amorphous InGaZnO4 (cooled at 3 K/ps), H atom (of a hydroxyl; nearest O at 0.987 and 1.79 Å; its O has Ga at 1.97 Å (which has 5 O), In at 2.14 Å (5 O)) at an O vacancy holding two H (charge +2; as one H on metal and a hydroxyl; the missing O was bonded to 3 In and 1 Zn; nearest metals In at 2.1 Å, In at 2.1 Å, In at 2.6 Å, Zn at 2.7 Å and Ga at 3.2 Å)
functional: DFT (r2SCAN)
remark: such values missed their lab check, which had only other elements; a learned potential made the glass
quadrupole coupling C_Q of ²H: 0.227 MHz
field-gradient asymmetry η: 0.06